DFT results

compound & space group & case & method & remark & density of electronic states g(E) within roughly 0.2 eV on either side of the Fermi level [states/eV per atom] & near-E_F spin polarization [%] & maximum local spin moment [Bohr magnetons] \\
\hline
VNiSi & Pnma & (010) surface, 7.0 Å film & BEEF-vdW & - & 0.775 & 21.93 & 1.425 \\
Np2Ni2In & P4/mbm & (100) surface, 3.5 Å film & DFT (r2SCAN) & not the ground state & 0.691 & 24.74 & 4.102 \\